{"formula": "CF3COOH adsorbed on the clean α-Al2O3(0001) surface", "case": "coverage 0.73 per nm², intact", "xc": "r2SCAN+rVV10", "remark": "at best metastable, as a reacted form is lower in r2SCAN+rVV10; a bond of the surface opens", "largest change in O-H bond length on adsorption [Å]": 0.030}
{"formula": "acetylacetone (enol) adsorbed on bare GaN(10-10)", "case": "coverage 1.01 per nm², intact", "xc": "r2SCAN+rVV10", "remark": "at best metastable, as a reacted form is lower in r2SCAN+rVV10", "largest change in O-H bond length on adsorption [Å]": -0.028}